Compound & System & Method & Remark & ΔE_B(O 1s, initial state) with respect to the pristine-film O average [eV] & Initial-state O 1s core-level binding energy shift relative to the same atom in the defect-free structure [eV] \\
\hline
melt-quenched amorphous InGaZnO₄ (quench rate 270 K/ps) & O atom (bonded to 1 In, 1 Ga and 1 Zn; 2.89 Å from the defect) at an O vacancy holding two H (charge 0; as two H on metals; the missing O was bonded to 1 In, 1 Ga and 2 Zn; nearest metals Ga at 1.8 Å, Zn at 2.0 Å, In at 2.2 Å, Zn at 2.3 Å and In at 3.6 Å) & r²SCAN & not checked against measurements; a learned potential made the glass; with the core hole its sign may differ & 0.35 & -0.01 \\